near-interface hydrogen interstitial in a-Al2O3/ML-WSe2, 0.4 Å inside 1L WSe2 from interface #2, 1 O neighbours at charge +1, 1 Al neighbours at charge -1
functional: HSE06+D3(BJ)
remark: one site in one model; shallow levels aren't counted; includes a wider rearrangement of the stack; its depth differs with its charge
equilibrium charge state at EF = E_VBM of monolayer WSe2: 1 e
stable charge state with the Fermi level at the conduction band minimum of monolayer WSe2: -1 e